DFT results

r2SCAN+rVV10 run on clean (111) surface of copper, reaction Zr(NMe2)4 → C8H23N4Zr* + H* (by C-H scission; Zr(NMe2)4 = tetrakis(dimethylamido)zirconium) at a full inhibitor layer of butanethiol (bound by BuSH → C4H9S* + ½ H2; 6.1 per nm²), less one molecule per cell,, 1.48 nm² of surface per supercell finished: reacting C-H distance at the transition state = 2.38 Å, reacting H-Cu distance at the transition state = 1.56 Å, reacting C-Cu distance at the transition state = 3.35 Å
r2SCAN+rVV10 run on bare Ru(0001), reaction RuCp2 → C10H9Ru* + H* (by C-H scission; RuCp2 = bis(cyclopentadienyl)ruthenium) at a full inhibitor layer of pyridine (bound by pyridine → pyridine*; 2.5 per nm²), 1.57 nm² cell (remark: the inhibitors move aside, over an unknown barrier) finished: reacting C-H distance at the transition state = 1.46 Å, reacting H-Ru distance at the transition state = 1.66 Å, reacting C-Ru distance at the transition state = 2.09 Å
r2SCAN+rVV10 run on clean (110) surface of tungsten, reaction Mo(cht)(CO)3 → C10H7MoO3* + H* (by C-H scission; Mo(cht)(CO)3 = tricarbonyl(cycloheptatriene)molybdenum) at a full inhibitor layer of trimethoxy(propyl)silane (bound by Si(nPr)(OMe)3 → SiC5H13O2* + CH2O* + ½ H2; 2.0 per nm²), 1.48 nm² of surface per supercell (remark: an unconfirmed saddle; the inhibitors move aside, over an unknown barrier) finished: reacting C-H distance at the transition state = 1.59 Å, reacting H-W distance at the transition state = 1.83 Å, reacting C-W distance at the transition state = 2.54 Å
r2SCAN+rVV10 run on clean (110) surface of molybdenum, reaction Ru(tmm)(CO)3 → C7H5O3Ru* + H* (by C-H scission; Ru(tmm)(CO)3 = tricarbonyl(trimethylenemethane)ruthenium) at a full inhibitor layer of acetic acid (bound by AcOH → C2H3O* + O* + ½ H2; 3.9 per nm²), less one molecule per cell,, 1.54 nm² of surface per supercell finished: reacting C-H distance at the transition state = 1.47 Å, reacting H-Mo distance at the transition state = 1.79 Å, reacting C-Mo distance at the transition state = 2.31 Å